DFT results

- AlMgN$_{3}$Si [Cc]: DFT-HSE06 net spin moment 0.00 μ_B/atom
- BaO$_{6}$SrTiZr [P4/nmm]: DFT-HSE06 net spin moment 0.00 μ_B/atom
- FeVO3 [R-3]: DFT-r2SCAN net spin moment 0.60 μ_B/atom [lab value: FeVO3 (phase not stated): saturation moment per atom = 0.03 μB (4.2 K, at 11 kG, weak net moment, vibrating coil magnetometer)]
- aluminum oxybromide [Pmmn]: r2SCAN+rVV10 net spin moment 0.00 μ_B/atom
- AsO$_{6}$TeTl [P$\bar{3}$1c]: DFT-r2SCAN net spin moment 0.00 μ_B/atom
- Fe$_{2}$Mn$_{2}$PtZn [P4/nmm]: DFT-r2SCAN net spin moment 0.00 μ_B/atom
- Li$_{7}$N$_{6}$Np$_{2}$ [Cmmm]: DFT-r2SCAN net spin moment 0.00 μ_B/atom
- WMoBr6 [P-62m]: r2SCAN+U+rVV10 net spin moment 0.00 μ_B/atom
- CuGaPt$_{2}$ [I4/mmm]: DFT-r2SCAN net spin moment 0.00 μ_B/atom
- PbF2 [P63/mmc]: r2SCAN+rVV10 net spin moment 0.00 μ_B/atom
- Li7Lu8AuO16 [Pm]: DFT-HSE06 net spin moment 0.00 μ_B/atom
- GaPd$_{2}$Si [P2$_{1}$]: DFT-r2SCAN net spin moment 0.00 μ_B/atom